Calculated properties

compound, case, method, remark, result
clean Mo(110) surface after addition of 4.8 Br/nm², "recoil ejection of MoBr from the surface, kick along the outward normal to the group MoBr as a whole with ligands that it shared with its neighbours, which has 10 Mo-Mo and 2 Br-Mo bonds to the surface and whose Mo lies 2.13 Å below the highest atom, 0.84 nm² cell at 0 K", PBEsol on r²SCAN geometries, the same calculation in r2SCAN missed its lab check on differences between elements' cohesive energies, energy cost of removing a neutral MoBr group with both fragment and surface held rigid 10.03 eV
"α-cristobalite SiO2(101) with 4.9 F per nm², then modified (O replaced by 2 F: 0.6 per nm²)", "recoil ejection of Si from the surface, kick along the outward normal to the Si atom and not to its ligands, which has 2 Si-O and 2 Si-F bonds to the surface or its ligands and lies 1.00 Å below the highest atom, 1.63 nm² cell at 0 K", r2SCAN, not checked against measurements, energy required to fully detach neutral Si without re-optimisation of any atomic positions 22.98 eV
"F-modified a-HfO₂ (O → 2 F, 2.5 per nm²), initially bare", "recoil ejection of HfF from the surface, kick along the outward normal to the group HfF as a whole with ligands that it shared with its neighbours, which has 3 Hf-O, 3 Hf-F and 1 F-Hf bonds to the surface and whose Hf lies 2.83 Å below the highest atom, 1.19 nm² cell at 0 K", HSE06 on r²SCAN geometries, not checked against measurements; a learned potential made the glass, energy cost of removing a neutral HfF group with both fragment and surface held rigid 21.01 eV